Simulation summary

* triclinic KSb3O4I2 in P1, #1: r2SCAN net magnetic moment μ 0.00 μB/atom
* Mg2ZnF6 in P321: r2SCAN net magnetic moment μ 0.00 μB/atom
* rhombohedral AgBiSe2 in R-3m: HSE06 net magnetic moment μ 0.00 μB/atom
* Li2MnP2 in I-42d: r2SCAN net magnetic moment μ 0.60 μB/atom
* La3BN3F3 in P63/m: r2SCAN net magnetic moment μ 0.00 μB/atom
* trigonal lead bismuth telluride (Pb2Bi2Te5) in P-3m1, #164: r2SCAN+rVV10 net magnetic moment μ 0.00 μB/atom
* rhombohedral RuIrInSn3 intermetallic in R3m, #160: r2SCAN net magnetic moment μ 0.00 μB/atom
* Yb7LuPd8 in Pm-3m: r2SCAN (remark: the magnetic order is undecided) net magnetic moment μ 0.01 μB/atom
* triclinic Ga2Si2O7 in P-1, #2: r2SCAN net magnetic moment μ 0.00 μB/atom
* hexagonal ThNiAl intermetallic in P-62m, #189: r2SCAN net magnetic moment μ 0.00 μB/atom
* orthorhombic LaAgOF2 in Pnma, #62: r2SCAN net magnetic moment μ 0.00 μB/atom
* rock-salt nickelous oxide: r2SCAN+U net magnetic moment μ 0.00 μB/atom
* tetragonal URu2B2C in I4/mmm, #139: r2SCAN net magnetic moment μ 0.21 μB/atom
* Ba3Ge4Ta6O26 in P-62m: r2SCAN net magnetic moment μ 0.00 μB/atom
* hexagonal vanadium beryllium carbide (V2BeC2) in P6_3/mmc, #194: LDA net magnetic moment μ 0.00 μB/atom
* orthorhombic lithium trifluoroberyllate in Ama2, #40: r2SCAN+rVV10 net magnetic moment μ 0.00 μB/atom